First-principles data

crystal	symmetry	system	functional	remark	result
orthorhombic PdSi	-	ε_biax = -3.6% in the (100) plane	optB88-vdW	-	density of states within about 0.2 eV of the Fermi level 0.266 states/eV per atom
trigonal Rh2MgCaGe2	P-3m1, #164	-	AM05	-	density of states within about 0.2 eV of the Fermi level 0.554 states/eV per atom
cubic GaRhRuZr	F-43m, #216	-	TPSS	-	density of states within about 0.2 eV of the Fermi level 0.095 states/eV per atom
tetragonal PbPt4	I4/m, #87	-	TM	-	density of states within about 0.2 eV of the Fermi level 0.767 states/eV per atom
orthorhombic RuTi3	Immm, #71	ε_biax = +2% in the (001) plane	r2SCAN	-	density of states within about 0.2 eV of the Fermi level 1.016 states/eV per atom; mean Fermi velocity 2.666 10⁵ m/s; energy relative to the unstrained cell 10.76 meV/atom; mean in-plane stress, positive in tension 5.299 GPa
orthorhombic TaB	Cmcm, #63	ε_biax = +0.8% in the (001) plane	r2SCAN	-	density of states within about 0.2 eV of the Fermi level 0.209 states/eV per atom; mean Fermi velocity 6.660 10⁵ m/s; energy relative to the unstrained cell 2.749 meV/atom; mean in-plane stress, positive in tension 4.759 GPa
hexagonal Pd6Ge2Si	P-62m, #189	at the lattice parameters of Ni6Ge2Si	optPBE-vdW	doubtful: it relaxed to a cell whose proportions differ from the given one's by over 8%	density of states within about 0.2 eV of the Fermi level 0.186 states/eV per atom
tetragonal PdAu	I41/amd, #141	at the lattice parameters of PtPd	HSE06	-	density of states within about 0.2 eV of the Fermi level 0.223 states/eV per atom